DFT results

[HSE06 ΔSCF on r2SCAN geometries] amorphous oxide with a metal composition of In:Ga:Zn = 2:1:2, metal with a share of the trapped electrons at an O vacancy holding one H (charge -1; with two electrons trapped on metals) (remark: not checked against measurements; a learned potential made the glass; without the cell's charged background, about 0.2 eV higher per unit of positive charge; most sites may ionize in a larger cell; some sites aren't minima in HSE06; some sites include a lasting rearrangement of the glass; most sites are probably less stable than at charge +1): average In 3d chemical shift for indium bonded to 3 O (6 sites, relative to the mean indium binding energy in the defect-free film) = -0.41 eV, average In 3d chemical shift for indium bonded to 4 O (13 sites, relative to the mean indium binding energy in the defect-free film) = -0.31 eV, mean core-level binding-energy shift ΔEB of In 3d (3 sites bonded to 4 O and 1 H, zero at the In average of the defect-free film) = -0.16 eV, average In 3d chemical shift for indium bonded to 5 O (5 sites, relative to the mean indium binding energy in the defect-free film) = -0.54 eV
[HSE06 ΔSCF on r2SCAN geometries] a-In-Ga-O (cation ratio In:Ga = 1:2), In atom (neighbours O at 2.06, 2.15, 2.18, 2.19, 2.20 and 2.29 Å; nearest metal Ga at 3.00 Å; 3.15 Å from the defect) at interstitial H (charge +1; as a hydroxyl; nearest metals Ga at 2.5 Å, Ga at 2.6 Å, Ga at 2.8 Å, Ga at 2.9 Å and In at 3.1 Å) (remark: not checked against measurements; a learned potential made the glass; includes a lasting rearrangement of the glass; without the cell's charged background, about 0.2 eV higher per unit of positive charge): In 3d core-level shift (CLS) from the mean In binding energy in the pristine film = -0.20 eV